rev-vdW-DF2 gives the reaction ZrI2* → ZrI* + I* on Al-terminated D023-ZrAl3(110) a d_TS(Zr-I), breaking bond of 4.90 Å, a magnitude of the imaginary frequency at the transition state in the rigid-slab approximation of 9 cm⁻¹, a net adsorbate charge at the transition state from Bader analysis of -0.19 e and a ZPE(TS) − ZPE(reactant state) of 0.00 eV.